We ran transition-state theory on rev-vdW-DF2//r2SCAN+rVV10 on the reaction C4H10N* + H2 → BuNH2 + H* at a full inhibitor layer of butylamine (bound by BuNH2 → C4H10N* + ½ H2; 6.1 per nm²) on Cu(111) (clean surface) (1.48 nm² cell, gas at 10 Pa) (remark: r2SCAN+rVV10 missed its lab check on layers' densities and losses; a higher saddle may lie on the way; an unconfirmed saddle; the saddle may be that of another motion; with estimated vibrations) and found that its common logarithm of the net per-site reaction rate in s⁻¹ at 150 °C, competition from other reactions ignored is -6.4, its common logarithm of the net per-site reaction rate in s⁻¹ at 250 °C, competition from other reactions ignored is -4.5, its common logarithm of the net per-site reaction rate in s⁻¹ at 350 °C, competition from other reactions ignored is -3.1 and its common logarithm of the net per-site reaction rate in s⁻¹ at 450 °C, competition from other reactions ignored is -2.1.